Calculated properties

At the r2SCAN+rVV10 level, rhodium(III) bromide in C2/m, no. 12 shows an average atomic basin volume of rhodium from Bader analysis of 14.4 Å^3 and an average atomic basin volume of bromine from Bader analysis of 29.7 Å^3.

At the HSE06 level, K2ThSnS4 in P2/m, no. 10 shows a calculated lowest direct bandgap of 2.18 eV, a calculated band gap with SOC of 1.91 eV and a calculated spin-orbit-corrected direct band-gap energy of 2.18 eV.

According to HSE06, C2H12N6O6S2Zn in Fdd2 has a calculated lowest direct bandgap of 6.32 eV and a calculated band gap with SOC of 6.32 eV.

At the r2SCAN level, YMg9Au3 in C2/m shows a principal EFG component V_zz at the Y site of -2.40 ×10²¹ V/m² and a η_Q(Y) of 0.19.

At the r2SCAN level, RbEr2Cu3S5 in Cmcm, no. 63 shows an electron effective mass of 0.67 m₀.

According to r2SCAN, Mo3Ni in Cmmm, no. 65 has a bare plasma frequency ω_pl of 6.54 eV, an RMS Fermi velocity of 5.19 ×10⁵ m/s, a ρ_0 × λ of 6.74 ×10⁻¹⁶ Ω m², a minimum plasma frequency of 5.73 eV, a highest plasma frequency ω_p in any direction of 7.02 eV and a ρλ product along the best axis of 5.92 ×10⁻¹⁶ Ω m².

At the r2SCAN level, SrSc2Mg9 in R-3m, no. 166 shows a Sr 4d projected DOS at the Fermi level (states/eV per Sr atom) of 0.87 and a Sc 3d projected DOS at the Fermi level (states/eV per Sc atom) of 2.14.

According to r2SCAN, Li2La2O2TeSe in P4mm, no. 99 has a 5d-projected electron count per La site in the occupied bands of 1.3, a normalized first moment of the occupied La 5d projected density of states about the VBM of -3.10 eV, a 4f-projected electron count per La site in the occupied bands of 0.2, a normalized first moment of the occupied La 4f projected density of states about the VBM of -2.31 eV, a 2p-projected electron count per O site in the occupied bands of 4.7 and a normalized first moment of the occupied O 2p projected density of states about the VBM of -2.94 eV.